formula; space group; case; theory; remark; result
aminated monoclinic HfO2(001) (bridging NH2: 3.8 nm⁻², bridging OH: 3.8 nm⁻²); -; "surface O atom (bonded to H and 2 Hf, and to Mo of the adsorbate; donating an H bond to O; 1.3 Å below the adsorbate-free surface's top heavy atom) beside the adsorbed product of the step N-H* + MoO2Cl2 → N-MoO2Cl* + HCl, at a coverage of 0.95/nm²"; r2SCAN+rVV10; "the surface is metastable, as it has a lower form; the product may have lower forms"; "interatomic distance between bonded O and H atoms 0.97 angstrom; minimum O–Hf bond length 2.15 angstrom; longest O–Hf bond length 2.21 angstrom; O(surface)-Mo(adsorbate) bond distance 2.44 angstrom; d(H···O) of the donated H-bond 2.07 angstrom"
acid dissociation [Fe(C6H4O2)(H2O)4]⁺ ⇌ [Fe(C6H4O2)(OH)(H2O)3] + H⁺ in water; -; ligand, in any protonation state: catecholate; ωB97M-V/SMD//B3LYP-D4 with 12 explicit outer waters; "this method missed its lab check; the method's mean absolute error on like measurements is 1.6 log units; a ligand is largely a radical, so the oxidation state is only formal"; "ionisation constant pKa at 25 °C 5.7; standard Gibbs free energy change for the reaction at 25 °C 32.7 kJ mol⁻¹"
TiO2 anatase; -; pseudomorphic (112) layer, equibiaxial strain -3%, crystal symmetry C2/c; PBEsol; not checked against measurements; calculated E_gap 2.10 eV
aqueous half-reaction [MoO2F3(H2O)]⁻ + H⁺ + e⁻ ⇌ [MoOF3(OH)(H2O)]⁻; -; -; PBE0-D3(BJ)/SMD//B3LYP-D4 with 12 explicit outer waters; the method's mean absolute error on like measurements is 0.19 V; standard redox potential (vs. SHE) 0.22 V
zircon-type hafnium orthosilicate; -; B in an interstitial position (B_i), each chemical potential set to the energy per atom of the pure element; HSE06; "a lower state may be missing; not checked against measurements"; charge-state -3 formation energy (E_F at the VB maximum) 22.83 eV
SrRuO3/t-PbTiO3 (P4mm)/SrRuO3 (001) junction with SrO-terminated electrodes at zero bias (short circuit); -; 13 cation planes thick, ending in TiO2, cubic perovskite SrRuO3 strained to fit the film, abrupt single-domain model, polarity named as it started; LDA on r2SCAN+rVV10 geometries; "the same calculation in HSE06 missed its lab check; the film lost most of its polarization as it relaxed; sensitive to spin; a band edge may be pinned at the Fermi level"; "electron Schottky barrier height with polarization pointing away from the interface 0.71 eV; n-type SBH (polarization into the interface) 0.23 eV; hole barrier height for polarization directed away from the interface 0.75 eV; hole injection barrier at the electrode to which the polarization points 1.23 eV"
V_O in amorphous Ga-Zn-O (Ga:Zn = 2:1 at. ratio); -; -; HSE06; "a learned potential made the glass; not checked against measurements; the RPA puts such levels lower in energy"; standard deviation among samples of the (+2/0) adiabatic transition level, each charge's most stable site 0.22 eV
the reaction Al(N(CH3)2)3Cl* → Al(N(CH3)2)3* + Cl* on Al/Sc-terminated Al3Sc(111); -; -; optB88-vdW//rev-vdW-DF2; the same calculation in rev-vdW-DF2 missed its lab check; barrier height from the adsorbed reactant to the transition state 0.72 eV
bare CoSi2(111), ending in a Si-Co-Si trilayer; -; "N atom (in H7NSi3; bonded to 3 Si, and to Si of the surface) of reacted trisilylamine (split into H7NSi3 (on Co and Si), H (on Co) and H (on Co and Si)), coverage 0.91 per nm²"; RPBE ΔSCF on r2SCAN+rVV10 geometries; "not checked against measurements; other products may be lower"; shift in N 1s core ionisation energy (binding energy plus adsorbate-free surface work function) relative to nitrogen attached to 3 Si in SiH3(NSi2H6) gas -0.75 eV
Ge–Y pair (neutral atoms, isolated); -; lowest electronic state found, classical scattering, repulsive part of the potential, vs. center-of-mass energy; scalar-relativistic CCSD(T); "not checked against measurements; less sure, as one determinant describes the pair poorly"; "MTCS at 100 eV 4.44 Å²; MTCS at 300 eV 2.69 Å²; MTCS at 1000 eV 1.44 Å²; MTCS at 3000 eV 0.767 Å²"
bixbyite indium(III) oxide; -; As-for-In substitution (As_In), indium site of S6 point symmetry, defect with charge +2 e; HSE06; -; "on-site force constant of As along the softest direction 24.9 eV/Å²; intermediate principal on-site spring constant k_mid of arsenic 30.3 eV/Å²; As self-force constant along the stiffest principal axis 30.3 eV/Å²"
amorphous SiO2 surface with an OH density of 4.1 nm⁻²; -; "reaction O-H* + Ru(cymene)(chd) → O-Ru(chd)(cymene·H)* (Ru(cymene)(chd) = (1,3-cyclohexadiene)(p-cymene)ruthenium) at a full inhibitor layer of acetic acid (bound by AcOH + OH* → C2H3O2* + H2O; 3.4 per nm²), 1.45 nm² supercell"; optB88-vdW//r2SCAN+rVV10; "not checked against measurements; an unconfirmed saddle; one patch of a glass that a learned potential made; the slab has a lower form"; "saddle-point energy relative to the isolated reactants 1.62 eV; surface reaction barrier starting from the adsorbed state 2.78 eV; change in transition-state energy due to the inhibitor (inhibited − uninhibited, most favorable site on each) 1.69 eV"
NbRh; P2/m; -; RPBE; "not checked against measurements; the lattice has imaginary phonons at 295 K in one or more functionals"; "Fermi surface area (both spin channels included) 38.8 Å⁻²; mean Fermi velocity v_F 4.41 ×10⁵ m/s; density of states at the Fermi level 1.05 states/(eV atom)"
β-silicon nitride; P63/m; defect pair of H in an interstitial position and a C-for-N substitution (H_i–C_N), lowest formation energy configuration for each q; HSE06; "the pair may not be bound; not checked against measurements"; "relaxation volume ΔV_rel of the +2 charge state, Fermi energy at the valence band edge 4.1 Å3; relaxation volume (charge state +2, electron reservoir at the CBM) 8.6 Å3; change in formation energy per unit tensile biaxial strain in the (001) plane for charge state +2 with the Fermi level at the valence band maximum -322 meV/%; slope of defect formation energy vs. tensile strain, uniaxial stress along [100], charge +2, Fermi level at the valence band edge -93 meV/%"
free-standing (0001) film of 4 cation layers cut from layered hexagonal (P63/mmc) GaN; -; bare slab, Miller indices for a 3.3 × 3.3 × 4.7 Å cell; r2SCAN+rVV10; not checked against measurements; "mean d(M–N_4c) on the lower-E_vac face 2.01 angstrom; average Bader charge of N bonded to 4 cations at the surface with the lower vacuum level -1.61 e"
S-adsorbed Ni(111) (θ = 19.2 S/nm², initially adsorbate-free surface); -; 0.62 nm² surface cell; r2SCAN+rVV10; "a rebuilt layer, which a real surface needn't reach; from a provisional projection; its electronic state is in doubt"; "mean ICOHP per S-Ni bond, added S with 3 Ni neighbors -2.98 eV; mean S-Ni bond order (ICOBI) for added S bonded to 3 Ni 0.48"
Cu atom dissolved interstitially in amorphous Na2Si2O5; -; defect charge -1, E_F at mid-gap, mean over cells (lowest-energy site in each); r2SCAN; "not checked against measurements; a learned potential made the glass"; "solution energy with respect to elemental bulk Cu 3.51 eV; solution energy referenced to the isolated Cu atom -0.39 eV"
Rh(111) + 1.0 F nm⁻² (terrace); -; etch step *RhF2 + *F → RhF3(g) (the Rh is an adatom, and takes F from the terrace), 0.99 nm² surface cell; RPBE//r2SCAN+rVV10; "not checked against measurements; a higher saddle may lie on the way; a structure isn't fully relaxed; its electronic state is in doubt; r2SCAN+rVV10's magnetism here may be an artefact; the open-shell product is less sure"; overall activation barrier including product desorption (maximum energy increase from any state to a subsequent one) 2.31 eV
gaseous AuCl(PMe3); -; -; PBE0-D3(BJ); -; "dipole moment 9.11 D; HOMO energy level -7.03 eV; calculated HOMO/LUMO gap, ΔE_H-L 6.41 eV; zero-point vibrational correction 304.8 kJ mol⁻¹; standard molar entropy S°_m(298 K) 409 J/(mol K); harmonic frequency of the strongest IR band 978 cm-1"
Sc-doped wurtzite AlN with Sc on 16.7% of cation sites, filling adjacent (0001) planes one after another; -; homogeneous ferroelectric switching via the layered hexagonal (h-BN-like) state, Al40Sc8N48 supercell, zero external stress; r2SCAN; "the same calculation in r2SCAN+rVV10 missed its lab check; real films switch at far lower fields"; "E_c (intrinsic, max. path slope, forward) 24.9 MV/cm; E_c,int from the path's maximum slope, backward direction 24.9 MV/cm"
MgO; Fm-3m; Cl on O's site, charge +1, no free-carrier scattering, 1e20 defects/cm³; HSE06 (partly with r2SCAN force constants) + T-matrix and Boltzmann transport; "the same calculation in r2SCAN missed its lab check on dopants that give free carriers; the defect's scattering is probably a little low"; LTC at 300 K with the defect modelled solely by changes in interatomic force constants 44.9 W/mK
monoclinic P21/c Hf0.5Zr0.5O2 with 3.12% cation-site Ca doping and 1.56% of O sites vacant for charge compensation; -; +3% biaxial strain relative to the polar phase's (001) plane, lowest-energy orientation for this phase, one Zr16Hf15CaO63 SQS cell; HSE06 on r2SCAN+rVV10 geometries; not checked against measurements; "E_HOMO − E_HOMO(polar Pca2_1 film), anion-aligned 0.00 eV; anion-aligned conduction band edge, with the polar Pca21 film's conduction band edge as zero 0.34 eV"
gas-phase reaction WBr5 + SiH4 → WHBr4 + SiH3Br; -; -; transition-state theory on PBE0-D3(BJ); "not checked against measurements; spin-orbit coupling is treated only roughly"; "log10 of the rate per molecule in s⁻¹ at a co-reactant partial pressure of 100 Pa and 200 °C -2.8; log10 of the rate per molecule in s⁻¹ at a co-reactant partial pressure of 100 Pa and 300 °C -1.8; log10 of the rate per molecule in s⁻¹ at a co-reactant partial pressure of 100 Pa and 400 °C -1.1"
an isolated pair of neutral Li and Be atoms; -; lowest electronic state found; scalar-relativistic r2SCAN; -; "E(HOMO) at a distance of 0.25 Å -6.66 eV; E(HOMO) at a distance of 0.3 Å -6.38 eV; E(HOMO) at a distance of 0.35 Å -6.22 eV; E(HOMO) at a distance of 0.4 Å -6.12 eV; E(HOMO) at a distance of 0.45 Å -6.02 eV; E(HOMO) at a distance of 0.5 Å -5.94 eV"